Computed values

trigonal LaMgNi2Ga2 (P-3m1), at 9 GPa by DFT-r2SCAN -> density of electronic states g(E) within roughly 0.2 eV on either side of the Fermi level 0.531 states/eV per atom
MnFe2Ni (I4/mmm) by DFT-PBEsol (remark: doubtful) -> density of electronic states g(E) within roughly 0.2 eV on either side of the Fermi level 0.948 states/eV per atom, ⟨vF⟩ 2.644 10⁵ m/s, spin polarization ratio near the Fermi energy -27.15 %, G_VRH 125.5 GPa, Young's modulus (Voigt–Reuss–Hill average) 310.4 GPa, elastic stiffness coefficient c11 307.8 GPa
tetragonal TaPd2Al (P4/mmm), +1% biaxial strain in the (001) plane by DFT-r2SCAN -> density of electronic states g(E) within roughly 0.2 eV on either side of the Fermi level 0.591 states/eV per atom, ⟨vF⟩ 5.579 10⁵ m/s, total energy per atom referenced to zero strain 1.992 meV/atom, mean in-plane stress σ∥ (positive = tensile) 1.984 GPa
tetragonal Ru2IrNi2Al5 (P4mm), -1.5% uniaxial strain along [100] by r²SCAN-L -> density of electronic states g(E) within roughly 0.2 eV on either side of the Fermi level 0.416 states/eV per atom